DFT results

r²SCAN on r²SCAN+rVV10 geometries run on β-Ga2O3 (010) surface without adsorbates, W atom (in F5W; bonded to 5 F, and to 2 O of the surface) of reacted WF6 (split into F5W (on Ga and O) and F (on Ga)), coverage = 0.73/nm2 (remark: the surface is metastable, as it has a lower form; other products may be lower) finished: Bader charge of W (ground state) = 3.26 e
HSE06-D3(BJ)//r²SCAN+rVV10 with a ωB97M-V cluster correction run on Si(111), with one F on each top Si atom, etch step (*Si)SiF3 + Cl(g) → *Si• + SiClF3(g) (Cl• breaking the last Si-Si back bond; once the site has reacted with 2 F2), 1.15 nm² cell (remark: not checked against measurements; an adsorbed atom starts beneath the surface; without the halogen atom's spin-orbit coupling) finished: adsorption energy before reaction (negative if bound) = -0.08 eV, reaction energy (from the separated reactants to the separated products) = -2.85 eV
r²SCAN+rVV10 on rev-vdW-DF2 geometries run on clean NiAl(110) surface, ordered monolayer of the alkyne C6H10 (R-C≡CH → RCC* + ½ H2, R = butyl), packing density 3.46 molecules/nm², 2 per supercell (remark: this kind of calculation missed its lab check; such changes were mostly too negative) finished: change in work function on coating = -1.53 eV
hybrid DFT (HSE06) run on interstitial H near the interface of non-crystalline SiO2 on β-Ga2O3(010), depth of 1.6 Å in amorphous SiO2 from interface 2, 1 O neighbor(s) in charge state +1, 1 Ga neighbor(s) in charge state -1 (remark: one site in one model; the H stays a proton, with its electrons on the stack's own atoms; this method missed its lab check) finished: isotropic Ga-69 hyperfine coupling of the atom with the most spin (charge state 0) = 3280.0 MHz
hybrid DFT (HSE06) run on HfSiO4 in I41/amd, Al on Si's site next to F on O's site, charge +1, spin 1/2, about C1 symmetry, nucleus: O with 1 Si at 1.63 Å and 2 Hf at 2.11 to 2.32 Å, 2.79 Å from the atom with the most spin finished: principal ¹⁷O hyperfine value (smallest in size) = 1.19 MHz, principal ¹⁷O hyperfine value (middle in size) = 1.33 MHz, principal ¹⁷O hyperfine value (largest in size) = -17.8 MHz, core-polarization part of the isotropic ¹⁷O hyperfine coupling = 5.08 MHz
RPBE//rev-vdW-DF2 run on the reaction HfF4* + Si* → HfF3* + SiF* on Si-terminated HfSi(210) (axes b < c < a) (remark: this method puts whole depositions too far uphill) finished: reaction energy (each species adsorbed separately) = 0.91 eV
HISS run on V_O near the orthorhombic HfO2(100)/amorphous Al2O3 interface, interface 2, depth 0.1 Å into a-Al2O3, CN(Al) = 2, CN(Hf) = 2 (remark: one site in one model; the same calculation in HSE06 missed its lab check) finished: effective correlation energy U (charge 0) = 1.30 eV, effective correlation energy U (charge -1) = 0.09 eV
TASK run on a Si vacancy near the interface of nitrided SiO2 on the polar faces of 4H-SiC, 3.8 Å into the 4H-SiC from interface 2, the C face, (000-1), of 4H-SiC against nitrided SiO2, at a site bonded to 4 C (remark: one site in one model; the defect moves or rebonds away from this site; its rebonding leaves an atom further out short of a bond; the same calculation in HSE06 missed its lab check) finished: effective correlation energy U (charge +1) = 1.00 eV, effective correlation energy U (charge 0) = -1.10 eV
r²SCAN ΔSCF run on amorphous indium gallium zinc oxide with an atomic ratio of In:Ga:Zn = 10:1:1, Ga atom (neighbours O at 1.81, 1.81, 1.91 and 2.00 Å; nearest metal In at 2.85 Å; 2.14 Å from the defect) at an O vacancy (charge +2; the missing O was bonded to 2 In and 1 Ga; nearest metals Ga at 2.1 Å, In at 2.4 Å, In at 2.4 Å, Zn at 2.9 Å and In at 3.5 Å) (remark: not checked against measurements; a learned potential made the glass; without the cell's charged background, about 0.2 eV higher per unit of positive charge) finished: core-level Ga 2p binding-energy shift (relative to its element's mean in the defect-free film) = 0.36 eV
HSE06 on r²SCAN geometries run on amorphous Ga-Zn mixed oxide with a molar Ga-to-Zn ratio of 5:1, Ga atom (bonded to 4 O; 3.01 Å from the defect) at interstitial H (charge -1; as H on metal; nearest metals Ga at 1.6 Å, Ga at 2.1 Å, Ga at 2.5 Å, Ga at 3.0 Å and Ga at 3.7 Å) (remark: such values missed their lab check; a learned potential made the glass; usually not the lowest form at this charge; includes a lasting rearrangement of the glass) finished: quadrupole coupling C_Q of ⁷¹Ga = 9.7 MHz
DD-PBE0 on HSE06 geometries run on α-Al2O3, Mn-on-Al substitution, charge 0, spin 2, about C1 symmetry, nucleus: O with 3 Al at 1.83 to 1.96 Å and 1 Mn at 2.08 Å, 2.08 Å from the atom with the most spin finished: isotropic ¹⁷O hyperfine coupling a = -10.0 MHz, axial ¹⁷O hyperfine coupling b (A∥ = a + 2b) = -1.91 MHz, quadrupole coupling eQVzz/h of ¹⁷O = 2.32 MHz, net spin on the atom (in its Voronoi cell) = 0.049 electrons
hybrid DFT (HSE06) run on ordered Hf0.5Zr0.5O2 in Pc, H at an interstitial site next to a Sc-on-Hf substitution, polar orthorhombic phase, Hf and Zr in alternate (001) planes, charge -1, spin 1/2, about C1 symmetry, nucleus: Hf with 7 O at 2.04 to 2.28 Å and 1 H at 2.42 Å, 3.36 Å from the atom with the most spin (remark: hardly checked against measurements for such a metal; this charge is never the stable one; the isotropic part lacks core polarization) finished: isotropic ¹⁷⁷Hf hyperfine coupling a = -10.4 MHz, axial ¹⁷⁷Hf hyperfine coupling b (A∥ = a + 2b) = 1.31 MHz
ωB97M-V/SMD//B3LYP-D4 run on first transition state in the aqueous cleavage of the Si-C bond of Si(OH)2F-CH2SiH3 (a cluster model of SiC or SiCO) by H3PO4, 3 further explicit waters, etchant at 1 mol/L, associative path; at this point: Si-O forms finished: Si-C Wiberg bond order (bond to the leaving group) = 0.77, intrinsic atomic orbital charge on the central Si = 1.85 e, intrinsic atomic orbital charge on the leaving C = -1.13 e, Si-O Wiberg bond order (forming bond) = 0.24
DFT (r2SCAN) run on an extra Ru atom in amorphous TeO2, charge +3, mean over cells' lowest sites (remark: this method missed its lab check; a learned potential made the glass) finished: distance from Ru to its nearest atom = 1.96 Å
r²SCAN+rVV10 run on OH-terminated α-cristobalite SiO2(101) with 4.9 single Si-OH groups per nm², band of the C-H stretch of CH3 bonded to N (one mode per cell) at the reacting site after the step Hf-O-H* + Hf(NMe2)4 → Hf-O-Hf(NMe2)3* + HNMe2 (earlier: HfCl4 binds at O-H and loses Cl as HCl, then H2O replaces the grafted group's Cl with OH, releasing HCl (three times)), cell area 1.6 nm² (remark: such values missed their lab check in r2SCAN+rVV10; the product may have lower forms) finished: harmonic wavenumber = 3009 cm-1, anharmonic wavenumber (Morse estimate) = 2879 cm-1, harmonic wavenumber with D in place of H = 2218 cm-1
r²SCAN ΔSCF on HSE06 geometries run on a-Al2O3-coated a-InGaZn4O7, Zn atom (bonded to 4 O at 1.88 to 2.13 Å; 3.4 Å from the defect's centre; 4.0 Å into the amorphous InGaZn4O7 from the interface) at N on O's site with added H (charge +5; spin moment 1 μB; 6.7 Å into the amorphous InGaZn4O7 from the interface) in a stack (remark: atoms' shifts narrowly missed their lab check; one small model of the interface; the mean of any spin-split line; includes a wider rearrangement of the stack; an unsure alignment; atoms move off their sites) finished: core-level Zn 2p binding-energy shift (relative to the same atom without the defect) = 1.48 eV
rev-vdW-DF2//r²SCAN+rVV10 run on bare InSb(110) surface, neutral Te atom on Sb's site, 1.80 nm² surface cell (remark: r2SCAN+rVV10 missed its lab check; may include the trapping of the dopant's carrier) finished: segregation energy from the sixth atomic layer to the top atomic layer (negative if favourable) = -0.38 eV, segregation energy from the sixth atomic layer to the second atomic layer (negative if favourable) = -0.07 eV, segregation energy from the sixth atomic layer to the third atomic layer (negative if favourable) = 0.05 eV, segregation energy from the sixth atomic layer to the fourth atomic layer (negative if favourable) = 0.01 eV
ωB97M-V/SMD//B3LYP-D4 run on aqueous cleavage of the Si-O bond of Si(OH)-O at a corner of the cage Si4O6, whose other corners bear H (a cluster model of SiO2) by water (helped by H3PO4), 3 additional explicit water molecules, 1 M etchant, associative mechanism (remark: this method missed its lab check) finished: Gibbs energy of the reactant complex relative to the separated reactants (25 °C) = 22.3 kJ/mol, Gibbs energy of the first transition state relative to the separated reactants (Si-O forms, 25 °C) = 48.1 kJ/mol, Gibbs energy of the intermediate relative to the separated reactants (adduct, 25 °C) = 41.0 kJ/mol, Gibbs energy of the second transition state relative to the separated reactants (Si-O breaks and 2 H transfers, 25 °C) = 63.0 kJ/mol, Gibbs energy of the product complex relative to the separated reactants (25 °C) = -34.9 kJ/mol
DFT (r2SCAN) run on NiSi in Pnma, Br migration by the interstitial mechanism, at rest Br takes a site of Si and pushes that atom out, at the highest saddle for diffusion along [010], Br next to 3 Ni and 3 Si, host Ni/Si displaced off the lattice sites finished: vibrational energy ħω of Br in the fixed host (lower of two modes across the path) = 20 meV, vibrational energy ħω of Br in the fixed host (higher of two modes across the path) = 24 meV
PBEsol on r²SCAN+rVV10 geometries run on a free-standing (001) film of 6 cation layers cut from polar orthorhombic (Pca21) ZrO2, polar axis c, 1×2 cell, with 2 × (OH⁻ added on the positive face and H⁺ added on the negative face), doped with 1 Sn for Zr per 53 Å² cell, dopants in the outermost cation layer at the polarization's negative face (remark: not checked against measurements; sensitive to the arrangement of H) finished: change on doping in the vacuum-level step (polarization's positive face minus polarization's negative face) = -0.01 eV
r²SCAN molecular dynamics run on pristine (100)-oriented Si0.5Ge0.5 surface with p(2×2)-ordered asymmetric dimers, one impact of a neutral 50 eV Ar atom, normal incidence, impact line 0.80 Å from a top Ge atom and 1.81 Å from another Ge atom 1.5 Å below the top, slab at 0 K (remark: not checked against measurements; not converged with the k-mesh; one trajectory, not a mean) finished: number of the slab's bonds left broken (between the atoms that remain, after relaxing) = 20, number of new bonds in the slab (between the atoms that remain, after relaxing) = 24
B3LYP-D4/C-PCM with 12 explicit outer waters run on Ag(NO3)(OH)(H2O)⁻ (aq), T-shaped, singlet, ligand bound by 1 O; ligand, in any protonation state: nitrate finished: mean bond length from Ag to the ligand's O = 2.214 Å, mean bond length from Ag to hydroxide = 2.137 Å, mean bond length from Ag to water = 2.870 Å, number of hydrogen bonds donated to the outer waters = 1, number of hydrogen bonds accepted from the outer waters = 5
r²SCAN+rVV10 run on a shorted capacitor of wurtzite GaN (0001) between N-ended VN(111) electrodes, 8 cation planes thick, rock-salt VN strained to fit the film, abrupt single-domain model, planes counted from the interface that the polarization points away from (remark: not checked against measurements; an electrode reconstructed) finished: density of states at the Fermi level in cation plane 1 = 0.0088 per eV per cation, density of states at the Fermi level in cation plane 2 = 0.00072 per eV per cation, density of states at the Fermi level in cation plane 3 = 0.00012 per eV per cation, density of states at the Fermi level in cation plane 4 = 4.8e-05 per eV per cation, density of states at the Fermi level in cation plane 5 = 0.00014 per eV per cation, density of states at the Fermi level in cation plane 6 = 0.00060 per eV per cation
r²SCAN-D4/SMD//B3LYP-D4 run on wet-etch reaction in which liquid water breaks the Si-Si bond of silicon modeled as a SiF3-SiH(SiH3)2 cluster, associative mechanism, in pure water, 3 extra water molecules treated explicitly (remark: this method missed its lab check) finished: Gibbs energy barrier at 25 °C (largest rise from the reactants or any minimum reached first) = 69.0 kJ/mol, log10 of the Eyring rate per bond in s⁻¹ (25 °C, in pure water) = 0.7
TASK on r²SCAN geometries run on InAlP2 (space group P-4m2) with 12.5% of the Al atoms replaced by Si (1.4×10²¹ cm⁻³), ordered alloy, periodic dopants in charge state q = 0, undoped lattice parameters from r2SCAN, w/o SOC (remark: the same calculation in HSE06 missed its lab check; the Fermi level is uncertain; the sampled k-points may miss some valleys) finished: Fermi level above the valence band edge = 2.692 eV
DFT (r2SCAN) run on wurtzite-phase CdSe (P6_3mc) with an I concentration of 2.4×10²⁰ cm⁻³ (1.39% of the Se sites), periodic dopant array, charge state q = 0, cell fixed to the undoped r2SCAN+rVV10 lattice, no SOC (remark: the same calculation in HSE06 missed its lab check) finished: Fermi level above the valence band edge = 1.933 eV, rise of the absorption edge = 0.905 eV, optical effective mass of the electrons = 0.262 m_e, unscreened plasma energy = 1.13 eV
DFT (r2SCAN) run on monoclinic (P21/c) Hf0.5Zr0.5O2 with Er on 6.25% of the cation sites and compensating vacancies on 1.56% of the O sites, clamped to the polar phase's (001) plane at 0% biaxial strain, in its own lowest orientation, one quasi-random Hf15Zr15Er2O63 cell (remark: not checked against measurements) finished: energy relative to the polar Pca21 film = -36.6 meV per formula unit
DD-PBE0 on HSE06 geometries run on o-HfO2 in Pca2_1, Sc-on-Hf substitution next to a N-on-O substitution, charge +1, spin 1/2, on the O site with 3 Hf at a mean 2.10 Å, about C1 symmetry, nucleus: Hf with 6 O at 2.04 to 2.21 Å and 1 N at 2.19 Å, 2.19 Å from the atom with the most spin (remark: the electron may be partly the host's own) finished: net spin on the atom (in its Voronoi cell) = -0.008 electrons
hybrid DFT (HSE06) run on GaAl7N8 in Cm, Mn on Ga's site, an ordered alloy, with the pure elements as reservoirs (remark: a hybrid suits this metal reservoir poorly; not checked against measurements) finished: formation energy with Fermi level in mid gap = 0.71 eV, most stable charge with Fermi level in mid gap = -1 e, formation energy with Fermi level at valence band top (charge +2) = -0.82 eV, formation energy with Fermi level at valence band top (charge +1) = -0.14 eV, formation energy with Fermi level at valence band top (charge 0) = 1.09 eV, formation energy with Fermi level at valence band top (charge -1) = 3.33 eV
r²SCAN+rVV10 run on zinc blende Al0.67Sc0.33N with Hf on 8.33% of the cation sites and C on 8.33% of the anion sites, stress-free, one quasi-random Al28Sc16Hf4C4N44 cell (remark: not checked against measurements) finished: lattice constant a = 4.592 Å
hybrid DFT (HSE06) run on hexagonal La2O3 in P-3m1, Hf on La's site next to a vacancy of O, charge -3, spin 1, on the O site with 4 La at a mean 2.39 Å, about Cs symmetry, nucleus: O with 1 Hf at 2.04 Å and 4 La at 2.36 to 3.16 Å, 4.58 Å from the atom with the most spin, mean of 2 alike (remark: the ground state is unsure) finished: isotropic ¹⁷O hyperfine coupling a = -0.73 MHz, axial ¹⁷O hyperfine coupling b (A∥ = a + 2b) = -1.26 MHz, quadrupole coupling eQVzz/h of ¹⁷O = -2.06 MHz, field-gradient asymmetry η = 0.56, net spin on the atom (in its Voronoi cell) = 0.038 electrons, net p spin on the atom (in its PAW sphere) = 0.006 electrons
RPBE//rev-vdW-DF2 run on reaction Ru(EtCp)(dmpd)(g) + 29/2 O2(g) → Ru(s) + 14 CO2(g) + 9 H2(g) + H2O(g), dmpd: 2,4-dimethylpentadienyl (remark: this method missed its lab check, putting depositions too far uphill) finished: electronic reaction energy = -56.34 eV, reaction free energy with each gas at 1 bar (200 °C) = -62.23 eV, reaction free energy with each gas at 1 bar (300 °C) = -63.20 eV, reaction free energy with each gas at 1 bar (400 °C) = -64.20 eV